With HSE06, we obtain for the Cl–H complex (Cl_Se–H_i) in ZnSe (remark: Cl_Se–H_i(+2) is lower with its parts further apart) a complex binding energy for (Cl_Se–H_i)^+2 from Cl_Se^+1 + H_i^+1 (positive = bound) of -0.45 eV. With r²SCAN+rVV10 with HSE06 band edges, we obtain for a substitutional vanadium impurity at the Mg site in MgZnSe2 in Cm (crystallographic site 2a located at 0.25, 0, 0.74) a (+1/0) donor level above the valence band of 1.73 eV and a (+1/0) donor level below the conduction band of 1.26 eV. Calculations on the (21-34) surface of Nb2O3 in R-3 (ending in Nb2O3 over Nb2O3, from the bulk band edges) with HSE06 yield a CBM depth below vacuum of 2.73 eV. Calculations on Se on the N site (Se_N) in Hf2N2Se in P63/mmc with HSE06 yield a (+1/0) donor level above the valence band of 1.46 eV and a (+1/0) donor level below the conduction band of 0.01 eV.